First-principles data

optB88-vdW//rev-vdW-DF2 predicts that the reaction Mo(acac)* → Mo(CH3C(O)CHC(CH2)O)* + H* on Mo(321) (acac: acetylacetonate) (remark: this method puts whole depositions too far uphill) has a reaction energy for separately adsorbed reactants and products of -0.55 eV. rev-vdW-DF2 gives the bond scission of adsorbed CH$_{3}$C(O)NC that gives CH$_{2}$C(O)NC* and H* on ruthenium (10$\bar{1}$5) (remark: not checked against measurements) a reaction energy for separately adsorbed reactants and products of -0.24 eV.